Simulation summary

## orthorhombic ZnMg$_3$O$_4$ in Imm2, no. 44, pressurized to 4 GPa
BEEF-vdW results
calculated minimum direct band gap: 2.988 eV

## monoclinic SnCaKRbO$_4$ in P2/m, no. 10, +1.5% equibiaxial strain in (001)
HSE results
calculated minimum direct band gap: 3.669 eV

## orthorhombic In$_6$NP$_5$ in Pmm2, no. 25
r2SCAN+D3(BJ)-ATM results
remark: doubtful: the gap is so narrow that the bands may be crossed or inverted
calculated minimum direct band gap: 0.041 eV

## rhombohedral In3GaAlAs5 in No. 160
HSE results
calculated minimum direct band gap: 0.617 eV
hole conductivity effective mass (directional harmonic mean): 0.118 mₑ

## orthorhombic Al$_3$InPAs$_3$ in Pmm2, no. 25
TASK results
calculated minimum direct band gap: 2.296 eV

## GaAl2As2Sb in I-4m2, +2.25% uniaxial strain along [100], other dimensions held
DD-r2SCANH results
calculated minimum direct band gap: 1.515 eV

## orthorhombic Sr$_4$SSe$_3$ in Cmmm, no. 65
GGA-PBEsol results
calculated minimum direct band gap: 2.065 eV

## tetragonal SnGa$_4$Sb$_2$Te in I-42m, no. 121, pressurized to 2 GPa
HSE results
calculated minimum direct band gap: 0.937 eV

## orthorhombic Ga$_5$NP$_4$ in Imm2, no. 44, with the lattice vectors of Al$_5$NP$_4$
HSE results
calculated minimum direct band gap: 1.147 eV

## hexagonal W$_3$Se$_2$Te$_4$ in P-6m2, no. 187, uniaxially strained by -1.6% along [0001]
HISS results
calculated minimum direct band gap: 0.561 eV

## tetragonal Pb$_2$HgMgP$_4$ in I-4, no. 82
HSE results
calculated minimum direct band gap: 0.252 eV

## tetragonal Ga$_2$CuLiSe$_4$ in I-4, no. 82, uniaxially strained by +0.75% along [110]
GGA-PBEsol results
calculated minimum direct band gap: 0.912 eV

## rhombohedral Y$_2$Se$_3$ (yttrium(III) selenide) in R-3c, no. 167
DD-r2SCANH+SOC results
calculated minimum direct band gap: 3.411 eV

## orthorhombic Cd$_3$STe$_2$ in Imm2, no. 44, -3% equibiaxial strain in (001)
PBEsol+D4+SOC results
calculated minimum direct band gap: 0.317 eV

## orthorhombic GaZnNO in Pmc2$_1$, no. 26, with the lattice vectors of ZnAlNO
vdW-DF-cx results
calculated minimum direct band gap: 1.524 eV

## triclinic Tl$_2$SiSe$_3$ in P-1, no. 2, -2.4% equibiaxial strain in (001)
HSE results
calculated minimum direct band gap: 2.427 eV
elastic strain energy: 2.377 meV atom⁻¹
average in-plane stress (tensile positive): -0.497 GPa